{"compound": "La2O2S (lanthanum oxysulfide)", "space_group": "P63/mmc, hexagonal", "system": "at a temperature of 600 K", "method": "DFT-r2SCAN", "frequency ω at which the normalized cumulative κ_L of 100 nm grains reaches 50% [cm⁻¹]": 76, "frequency ω at which the normalized cumulative κ_L of 100 nm grains reaches 90% [cm⁻¹]": 158}
{"compound": "ordered Bi2Te1.5Se1.5", "space_group": "Cm, monoclinic", "system": "at a temperature of 300 K", "method": "r²SCAN+rVV10", "frequency ω at which the normalized cumulative κ_L of 100 nm grains reaches 50% [cm⁻¹]": 29, "frequency ω at which the normalized cumulative κ_L of 100 nm grains reaches 90% [cm⁻¹]": 93}
{"compound": "lithium indium molybdenum oxide LiInMo3O8", "space_group": "P3m1, trigonal", "system": "at a temperature of 300 K", "method": "r²SCAN+U", "frequency ω at which the normalized cumulative κ_L of 100 nm grains reaches 50% [cm⁻¹]": 104, "frequency ω at which the normalized cumulative κ_L of 100 nm grains reaches 90% [cm⁻¹]": 212}
{"compound": "Ba4ORbSb3", "space_group": "I4/mcm, tetragonal", "system": "at a temperature of 600 K", "method": "r²SCAN+rVV10", "frequency ω at which the normalized cumulative κ_L of 100 nm grains reaches 50% [cm⁻¹]": 34, "frequency ω at which the normalized cumulative κ_L of 100 nm grains reaches 90% [cm⁻¹]": 110}
{"compound": "BaGeO4Sr", "space_group": "P212121, orthorhombic", "system": "at a temperature of 300 K", "method": "DFT-r2SCAN", "frequency ω at which the normalized cumulative κ_L of 100 nm grains reaches 50% [cm⁻¹]": 50, "frequency ω at which the normalized cumulative κ_L of 100 nm grains reaches 90% [cm⁻¹]": 284}
{"compound": "copper scandium selenide CuScSe2", "space_group": "C2/m, monoclinic", "system": "at a temperature of 300 K", "method": "DFT-r2SCAN", "frequency ω at which the normalized cumulative κ_L of 100 nm grains reaches 50% [cm⁻¹]": 51, "frequency ω at which the normalized cumulative κ_L of 100 nm grains reaches 90% [cm⁻¹]": 204}
{"compound": "GaLi3O5Si", "space_group": "Pna21, orthorhombic", "system": "at a temperature of 300 K", "method": "DFT-r2SCAN", "frequency ω at which the normalized cumulative κ_L of 100 nm grains reaches 50% [cm⁻¹]": 94, "frequency ω at which the normalized cumulative κ_L of 100 nm grains reaches 90% [cm⁻¹]": 218}
{"compound": "CaCuGeO4·H2O", "space_group": "P21/c, monoclinic", "system": "at a temperature of 300 K", "method": "DFT-r2SCAN", "frequency ω at which the normalized cumulative κ_L of 100 nm grains reaches 50% [cm⁻¹]": 76, "frequency ω at which the normalized cumulative κ_L of 100 nm grains reaches 90% [cm⁻¹]": 186}
{"compound": "Ga2S2Se2Sr", "space_group": "Cccm, orthorhombic", "system": "at a temperature of 300 K", "method": "r²SCAN+rVV10", "frequency ω at which the normalized cumulative κ_L of 100 nm grains reaches 50% [cm⁻¹]": 53, "frequency ω at which the normalized cumulative κ_L of 100 nm grains reaches 90% [cm⁻¹]": 164}
{"compound": "cerium zinc aluminum sulfide Ce3ZnAlS7", "space_group": "P63, hexagonal", "system": "at a temperature of 300 K", "method": "DFT-r2SCAN", "frequency ω at which the normalized cumulative κ_L of 100 nm grains reaches 50% [cm⁻¹]": 44, "frequency ω at which the normalized cumulative κ_L of 100 nm grains reaches 90% [cm⁻¹]": 116}
{"compound": "LiN8NdP4", "space_group": "Pnma, orthorhombic", "system": "at a temperature of 600 K", "method": "DFT-r2SCAN", "frequency ω at which the normalized cumulative κ_L of 100 nm grains reaches 50% [cm⁻¹]": 86, "frequency ω at which the normalized cumulative κ_L of 100 nm grains reaches 90% [cm⁻¹]": 478}
{"compound": "mercury vanadium oxide HgVO3", "space_group": "P-1, triclinic", "system": "at a temperature of 300 K", "method": "r²SCAN+rVV10", "frequency ω at which the normalized cumulative κ_L of 100 nm grains reaches 50% [cm⁻¹]": 110, "frequency ω at which the normalized cumulative κ_L of 100 nm grains reaches 90% [cm⁻¹]": 536}
{"compound": "CsV3O8 (cesium trivanadate)", "space_group": "P21/m, monoclinic", "system": "at a temperature of 300 K", "method": "DFT-r2SCAN", "frequency ω at which the normalized cumulative κ_L of 100 nm grains reaches 50% [cm⁻¹]": 56, "frequency ω at which the normalized cumulative κ_L of 100 nm grains reaches 90% [cm⁻¹]": 359}
{"compound": "M′-type neodymium tantalate", "system": "at a temperature of 300 K", "method": "DFT-r2SCAN", "frequency ω at which the normalized cumulative κ_L of 100 nm grains reaches 50% [cm⁻¹]": 85, "frequency ω at which the normalized cumulative κ_L of 100 nm grains reaches 90% [cm⁻¹]": 346}
{"compound": "barium manganese phosphide BaMn2P2", "space_group": "I4/mmm, tetragonal", "system": "at a temperature of 300 K", "method": "DFT-r2SCAN", "frequency ω at which the normalized cumulative κ_L of 100 nm grains reaches 50% [cm⁻¹]": 79, "frequency ω at which the normalized cumulative κ_L of 100 nm grains reaches 90% [cm⁻¹]": 172}
{"compound": "Sb3Se8V", "space_group": "R-3m, rhombohedral", "system": "at a temperature of 600 K", "method": "r²SCAN+rVV10", "frequency ω at which the normalized cumulative κ_L of 100 nm grains reaches 50% [cm⁻¹]": 45, "frequency ω at which the normalized cumulative κ_L of 100 nm grains reaches 90% [cm⁻¹]": 95}
{"compound": "barium oxide BaO3", "space_group": "Aea2, orthorhombic", "system": "at a temperature of 300 K", "method": "DFT-r2SCAN", "frequency ω at which the normalized cumulative κ_L of 100 nm grains reaches 50% [cm⁻¹]": 55, "frequency ω at which the normalized cumulative κ_L of 100 nm grains reaches 90% [cm⁻¹]": 101}
{"compound": "francium nickel aluminum fluoride FrNiAlF6", "space_group": "Imma, orthorhombic", "system": "at a temperature of 300 K", "method": "r²SCAN+U", "frequency ω at which the normalized cumulative κ_L of 100 nm grains reaches 50% [cm⁻¹]": 125, "frequency ω at which the normalized cumulative κ_L of 100 nm grains reaches 90% [cm⁻¹]": 442}
{"compound": "magnesium indium chromium oxide MgInCrO4", "space_group": "P4122, tetragonal", "system": "at a temperature of 300 K", "method": "r²SCAN+U", "frequency ω at which the normalized cumulative κ_L of 100 nm grains reaches 50% [cm⁻¹]": 84, "frequency ω at which the normalized cumulative κ_L of 100 nm grains reaches 90% [cm⁻¹]": 221}
{"compound": "dysprosium copper sulfide DyCuS2", "space_group": "Pnma, orthorhombic", "system": "at a temperature of 300 K", "method": "DFT-r2SCAN", "frequency ω at which the normalized cumulative κ_L of 100 nm grains reaches 50% [cm⁻¹]": 44, "frequency ω at which the normalized cumulative κ_L of 100 nm grains reaches 90% [cm⁻¹]": 123}
{"compound": "Au2BaSe4Si", "space_group": "I222, orthorhombic", "system": "at a temperature of 300 K", "method": "r²SCAN+rVV10", "frequency ω at which the normalized cumulative κ_L of 100 nm grains reaches 50% [cm⁻¹]": 31, "frequency ω at which the normalized cumulative κ_L of 100 nm grains reaches 90% [cm⁻¹]": 75}
{"compound": "AsCaPSrZn", "space_group": "Cmc21, orthorhombic", "system": "at a temperature of 600 K", "method": "DFT-r2SCAN", "frequency ω at which the normalized cumulative κ_L of 100 nm grains reaches 50% [cm⁻¹]": 55, "frequency ω at which the normalized cumulative κ_L of 100 nm grains reaches 90% [cm⁻¹]": 172}
{"compound": "scheelite-type silver pertechnetate", "system": "at a temperature of 300 K", "method": "DFT-r2SCAN", "frequency ω at which the normalized cumulative κ_L of 100 nm grains reaches 50% [cm⁻¹]": 61, "frequency ω at which the normalized cumulative κ_L of 100 nm grains reaches 90% [cm⁻¹]": 358}
{"compound": "SeTeW", "space_group": "C2/m, monoclinic", "system": "at a temperature of 300 K", "method": "r²SCAN+rVV10", "frequency ω at which the normalized cumulative κ_L of 100 nm grains reaches 50% [cm⁻¹]": 62, "frequency ω at which the normalized cumulative κ_L of 100 nm grains reaches 90% [cm⁻¹]": 118}